{"compound": "MgZnO2 (Pmc21) with W on 6.25% of the Mg sites (1.3×10²¹ cm⁻³)", "system": "ordered alloy, periodic array of neutral dopants, at the undoped r2SCAN lattice, site symmetry m, no spin-orbit coupling", "method": "LAK on r²SCAN geometries", "remark": "not checked against measurements; another form is close in energy, and other methods may prefer it", "mean energy of the minority-spin W d level in the conduction band (above the valence band edge) [eV]": 5.30, "bottom of the minority-spin W d level in the conduction band (above the valence band edge) [eV]": 4.83, "top of the minority-spin W d level in the conduction band (above the valence band edge) [eV]": 5.88, "filling of the minority-spin W d level in the conduction band [%]": 0.0, "share on W of the minority-spin W d level in the conduction band [%]": 56}
{"compound": "ferroelectric Pca2_1 ZrO2(001) film sandwiched between Pt(110) electrodes under short-circuit conditions", "system": "8 cation planes thick, fcc Pt strained to fit the film, abrupt single-domain model, polarization counted from cubic fluorite, polarized from bottom to top, with one O moved from the film's outermost layer into the electrode at the top interface, one per 80 Å², neutral cell", "method": "RPBE on r²SCAN+rVV10 geometries", "remark": "the same calculation in r2SCAN+rVV10 missed its lab check; the electrode is strained by up to 5.3%; an electrode reconstructed; the defect may be spread over several sites; includes a change in the film far from the defect", "energy to move that O into the electrode [eV]": 3.15}
{"compound": "cleavage of the Si–O bond in Si(OH)3-OH by OH⁻ in aqueous solution", "system": "A-type (associative) path, +1 explicit H2O, 1 M etchant", "method": "PBE0-D3(BJ)/SMD//B3LYP-D4", "remark": "this method missed its lab check; the change with temperature is unreliable; with so few waters the barrier may be far off", "log10 of the Eyring rate per bond in s⁻¹ (80 °C, 1 mol/L of etchant)": 4.9}
{"compound": "MnCl2(10-14) slab", "system": "reaction Mn* + 2 Cl* + 2 HBr(g) → Mn vacancy + MnBr2(g) + 2 HCl(g) at a top Mn atom (originally bonded to 5 Cl), in-plane supercell area: 1.58 nm2", "method": "HSE06-D3(BJ)//r²SCAN+rVV10", "remark": "r2SCAN+rVV10 missed its lab check on which materials etch", "overall reaction energy per atom removed [eV]": 2.75}
{"compound": "Mo", "space_group": "Im-3m", "system": "W-N pair (W on Mo's site and interstitial N), 108-site supercell, 2.17 Å apart, sharing 4 host neighbours, N beside 5 Mo", "method": "r²SCAN", "shortest N-Mo distance [Å]": 1.94}
{"compound": "MoN", "space_group": "Pnma", "system": "Re migration by the vacancy mechanism, on Mo's site, paired with a vacancy of Mo, axes b < c < a", "method": "r²SCAN", "remark": "this method missed its lab check; the perfect host can distort, which makes this less sure", "activation energy of diffusion at a fixed vacancy concentration [eV]": 2.50}
{"compound": "bare NiSi(010), in the setting Pnma, whose b is the shortest axis", "system": "surface Si atom (bonded to 4 Ni and Si, and to N of the adsorbate; 0.2 Å above the adsorbate-free surface's top heavy atom; one of 2 alike) beside intact adsorbed Zr(NEtMe)4, coverage 0.44 per nm²", "method": "r²SCAN ΔSCF on r²SCAN+rVV10 geometries", "remark": "its lab check passed, but had no case like this; the thin slab distorts; the surface is metastable, as it has a lower form; partly dissociated, with a bond stretched by over 18%", "core-level Si 2p3/2 binding energy (from the Fermi level, calibrated to one measured line) [eV]": 99.69, "core-level Si 2p3/2 binding-energy shift (relative to the substrate's own line) [eV]": 0.13, "initial-state part of the Si 2p3/2 shift (relative to the substrate's own line) [eV]": 0.04, "final-state (screening) part of the Si 2p3/2 shift (relative to the substrate's own line) [eV]": 0.09}
{"compound": "β-Si3N4", "system": "P at the Si position", "method": "DD-RSH-CAM", "distance from the P atom to its nearest neighbour, N (charge -5) [Å]": 1.85, "displacement of the P atom from the lattice site (charge -5) [Å]": 2.41}
{"compound": "clean AlAs (110)", "system": "neutral Si atom on Al's site, 1.36 nm² simulation cell", "method": "HSE06-D3(BJ)//r²SCAN+rVV10", "remark": "r2SCAN+rVV10 missed its lab check; its electronic state is in doubt", "segregation energy from the sixth atomic layer to the top atomic layer (negative if favourable) [eV]": -0.84, "segregation energy from the sixth atomic layer to the second atomic layer (negative if favourable) [eV]": -0.47, "segregation energy from the sixth atomic layer to the third atomic layer (negative if favourable) [eV]": -0.36, "segregation energy from the sixth atomic layer to the fourth atomic layer (negative if favourable) [eV]": -0.25}
{"compound": "clean Ge(001)-2×1", "system": "band of the bend of GeH bonded to three Ge (2 modes per cell) at the reacting site after the step GeH4(g) → GeH3* + H* (at the two atoms of one dimer (bare Ge and bare Ge)), 2.6 nm² cell", "method": "r²SCAN+rVV10", "remark": "the product may have lower forms", "harmonic wavenumber of the band's lowest mode [cm-1]": 552, "harmonic wavenumber of the band's highest mode [cm-1]": 562}
{"compound": "the gas-phase ligand exchange TaCp(CO)4 + Al(CH3)3 → Ta(CH3)(CO)4 + Al(CH3)2Cp", "method": "PW6B95-D3(BJ) on a saddle from the learned potential OrbMol-v2", "remark": "not checked against measurements; DFT didn't confirm this saddle", "transition-state electronic energy relative to the separated reactants (singlet path) [kJ/mol]": 246.3}
{"compound": "monoclinic HfO2", "space_group": "P21/c", "system": "Nb on Hf's site next to interstitial F, charge -2, spin 1, about C1 symmetry, nucleus: Hf with 7 O at 2.00 to 2.32 Å, 3.8 Å from the atom with the most spin", "method": "r²SCAN on HSE06 geometries", "net spin on the atom (in its Voronoi cell) [electrons]": 0.018}